First-principles data

formula  space group  case  functional  result  experiment
LiZnScN2  P3m1  -  AFQMC on cohesion (against r2SCAN)  AFQMC correction to the cohesive energy -0.03 eV atom⁻¹  -
Mn2WO7  P-1  -  r2SCAN+U+rVV10  largest site-resolved magnetic moment 2.56 μ_B; magnetisation μ0M 0.00 T; energy by which FM order is favored over the best competing order -11 meV per magnetic atom  -
Ruddlesden-Popper Ba2ZrO4  -  -  GW (G0W0 from HSE06)  computed bandgap energy 5.60 eV  -
CaTi2Te5  P21/m  -  r²SCAN  mass density 5.46 g/cm3; decomposition energy (negative if stable) 113 meV/atom; cohesive energy of the solid 3.84 eV atom⁻¹; density of states at the Fermi energy 0.33 per eV per atom  -
L10 NiPt  P4/mmm  (101) slab  r²SCAN  work function φ 4.99 eV  -
Ga3Nb3Sb5O17  P-1  nonmagnetic calculation  r2SCAN+rVV10  mass density 6.14 g/cm3; cohesive energy of the solid 5.34 eV atom⁻¹; density of states at the Fermi energy 0.021 per eV per atom  -
CaSc2O4  C2/m  -  HSE06  computed direct band gap 3.85 eV  -
LaZrO2  P3  -  r²SCAN  volume 16.8 Å3/atom  -
α-As2Te3  C2/m  -  HSE06  computed bandgap energy 0.77 eV  band gap = 1.0 eV (monoclinic, 0 K)
AuWSe3  P-3m1  -  r2SCAN+rVV10  volume 21.1 Å3/atom  -
MgCoCuZn2As3  R3m  -  r2SCAN+rVV10  mass density 6.06 g/cm3; decomposition energy (negative if stable) 141 meV/atom; cohesive energy of the solid 3.14 eV atom⁻¹; density of states at the Fermi energy 0.22 per eV per atom  -
half-Heusler VNiSb  -  double counting: fixed, kelvin: 600  r2SCAN+DMFT at 600 K with a fixed double counting, paramagnetic  energy gap from paramagnetic DMFT 0.0 eV; max. long-lived local moment mz (DMFT, PM phase) 2.02 μ_B; max. local √⟨m_z²⟩ (DMFT) 2.59 μ_B  -